DFT results

acetylacetone (enol) adsorbed on Co(0001), with a full layer of H in fcc hollows, coverage 1.19 per nm², intact by r²SCAN+rVV10 → shortest nonbonded distance from adsorbate O to surface Co 3.50 Å